Simulation summary

| Compound | Symmetry | System | Functional | Remark | Result |
|---|---|---|---|---|---|
| gas-phase dissociation SnMe2(iPr) → SnMe2 + iPr | - | - | ωB97M-V//ωB97X-D3(BJ) | not checked against measurements | energy required to break the bond at T = 0 K 1.33 eV |
| isolated neutral Sr–Hf atom pair | - | lowest potential curve found, separated-atom asymptote set to zero | scalar-relativistic PBE0 | not checked against measurements; lacks spin-orbit coupling, which matters here | potential energy of interaction with the atoms 1.1 Å apart 144.5 eV; potential energy of interaction with the atoms 1.2 Å apart 95.66 eV; potential energy of interaction with the atoms 1.3 Å apart 63.55 eV; potential energy of interaction with the atoms 1.4 Å apart 42.65 eV; potential energy of interaction with the atoms 1.5 Å apart 28.81 eV; potential energy of interaction with the atoms 1.6 Å apart 19.53 eV |
| bixbyite In2O3 | Ia-3 | As on In's site, on the 8a site with 6 O neighbours at a mean 2.18 Å | r2SCAN | - | net atomic charge of As from Bader analysis, defect charge state +2 2.76 e |
| hydrogen-free silicon oxycarbide glass with 9 atomic percent carbon (simulated as Si42C10O64) | - | one NH3 molecule, saddle point at a single cell's diffusion bottleneck, in an Si9O9 ring, centered 2.39 Å from the closest atom of the guest-free glass, closest contact d(H–O) = 2.17 Å | r2SCAN+rVV10 | the glass is a bond-switching model; for the intact gas, which may also react with the glass | highest harmonic frequency of the guest (host atoms fixed) 3580 cm-1; 2nd largest harmonic wavenumber of the guest species with the host immobilized 3560 cm-1; 3rd highest harmonic frequency of the guest (host atoms fixed) 3450 cm-1; harmonic vibrational frequency of the guest's 4th highest mode with the glass atoms frozen 1650 cm-1; harmonic vibrational frequency of the guest's 5th highest mode with the glass atoms frozen 1640 cm-1; harmonic vibrational frequency of the guest's 6th highest mode with the glass atoms frozen 1180 cm-1 |
| bare (110)-oriented molybdenum surface | - | ordered monolayer of the carboxylic acid C12H24O2 (R-COOH → RCOO* + ½ H2, R = undecyl), surface density 4.09 molecules per nm², 2 in each cell | rev-vdW-DF2 | this kind of calculation missed its lab check; such tilts were far too large; a carboxylate has bent over, and binds through its carbon too | average chain tilt angle with respect to the surface normal 46 deg |
| hydrogen-terminated 4H-SiC(0001) with one Si-H bond per top-layer Si atom | - | etch step (*C)3SiF + HF(g) → (*C)2SiF2 + *CH (HF breaking the Si-C back bond), A_cell = 0.98 nm² | transition-state theory on rev-vdW-DF2//r2SCAN+rVV10 | r2SCAN+rVV10 missed its lab check on barriers; on the hexagonally stacked one of this polytype's two terraces | log10 of the reaction rate per free site in s⁻¹ from the gas phase at 1 Torr and 25 °C -35.4; log10 of the reaction rate per free site in s⁻¹ from the gas phase at 1 Torr and 250 °C -19.2; log10 of the reaction rate per free site in s⁻¹ from the gas phase at 1 Torr and 600 °C -10.5; common logarithm of the rate coefficient in s⁻¹ for crossing the barrier from the adsorbed state at 25 °C -29.6; common logarithm of the rate coefficient in s⁻¹ for crossing the barrier from the adsorbed state at 250 °C -12.2 |
| hydroxylated α-cristobalite SiO2(101) with 4.9 single silanols per nm² | - | reaction O-Zr(NMe2)3* + H2O + H2O → O-Zr(NMe2)2(OH)* + HNMe2 + H2O (co-reactant's ligand exchange; following O-H* + Zr(NMe2)4 → O-Zr(NMe2)3* + HNMe2; the grafted Zr is bonded to one O and one OH of the surface), in-plane supercell area 1.63 nm² | rev-vdW-DF2//r2SCAN+rVV10 | r2SCAN+rVV10 missed its lab check on barriers; a barrierless path may exist | activation energy from the adsorbed state 0.20 eV; ΔE_TS with reactants at infinite separation as reference -0.92 eV; barrier for the back reaction of the adsorbed products 0.58 eV; overall reaction barrier, maximum energy rise from any state to a subsequent state, including product desorption 0.93 eV |
| gaseous SiCl3(NiPr2)⁻ | - | doublet, anion of: trichloro(diisopropylamino)silane | ωB97X-D3(BJ) | - | shortest Si–Cl bond length (central atom to ligand) 2.130 Å; longest center-to-ligand Si–Cl distance 2.305 Å; r(Si-N) 1.741 Å; minimum bond angle θ(Cl–Si–Cl) 95 deg; largest ∠Cl–Si–Cl 152 deg; min ∠Cl-Si-N 100 deg |